Calculated properties

HSE06 hybrid DFT gives Ge on Si's site near the interface of SiO2 on Si0.75Ge0.25(001) strained to Si (5.5 Å into the amorphous SiO2 from interface 2, at a site bonded to 4 O) (remark: one site in one model; shallow levels aren't counted) a defect charge q stable over the whole Si0.75Ge0.25 bandgap of 0.00 e.